| Formula | Space group | Case | Theory | Remark | Result |
|---|---|---|---|---|---|
| PdIn3 | Cmcm | (110) face | DFT (r2SCAN) | - | surface energy 0.63 J/m2 |
| Ti3Sn2O10 | Cmm2 | - | r²SCAN+rVV10 | - | depth of the self-trapped hole's level 0.97 eV; hole self-trapping energy 0.20 eV |
| SrGa3Ge | I4mm | - | r²SCAN+rVV10 | - | bulk modulus 60 GPa |
| Ta2VC2 | R-3m | (0001) face | DFT (r2SCAN) | - | surface energy 2.76 J/m2 |
| Sb5Se5S2 | C2/m | - | r²SCAN+D4 | - | energy of formation -0.20 eV/atom |
| Sr2ScTaO6 | P2_1/c | - | DFT (r2SCAN) | - | density 6.30 g/cm³; energy above competing phases -76 meV/atom; cohesive energy 6.76 eV/atom |
| InS | Pnnm | Cd on In's site | r²SCAN, against HSE06's band edges | - | defect's donor level, below the conduction-band bottom 1.88 eV; defect's deepest level, from the nearer band edge 0.50 eV; defect's acceptor level, above the valence-band top 0.50 eV; defect's classical barrier to capture 0.81 eV; peak energy of the acceptor's emission 1.23 eV |
| Mg5TeSe4 | I-4m2 | - | DFT (r2SCAN) | - | energy of formation -1.37 eV/atom |
| Ag2CdGeTe4 | I-4 | - | DFT (r2SCAN) | - | volume 32.3 Å³/atom |
| Sc17GaIr6O36 | P1 | - | r²SCANh | - | net moment 0.00 μB/atom |
| ScNi2Si2 | I4/mmm | (103) face | DFT (r2SCAN) | - | adsorption energy of whole H2O in r2SCAN -0.79 eV |
| Ca3MoO6 | P2_1/c | - | TASK | - | calculated band gap 3.17 eV |
| KSbO3 | Fd-3m | fluorine at the oxygen position | a hydrogen-like model (on r²SCAN+rVV10's band mass) | a hydrogen-like estimate | defect's deepest level by HSE06, from the nearer band edge 0.03 eV; dopant donor level below the conduction-band bottom, by HSE06 0.03 eV |
| Ca3FeRhO6 | R-3c | - | DFT (r2SCAN) | - | calculated band gap 1.32 eV |
| Ti3BeP2 | Pnma | - | r²SCAN+rVV10 | - | density 4.53 g/cm³; energy above competing phases -7 meV/atom; cohesive energy 5.39 eV/atom; states at Fermi level 0.34 per eV per atom |
| GaGe2Sb | I-42d | - | r²SCAN+rVV10 | - | elongation of the equilibrium shape 1; flatness of the equilibrium shape 1.06; share of the equilibrium shape on its main form of face 54 %; mean surface energy of the equilibrium shape 0.841 J/m²; formation energy of a 5 nm particle 0.179 eV per atom; sphericity of the equilibrium shape 0.95 |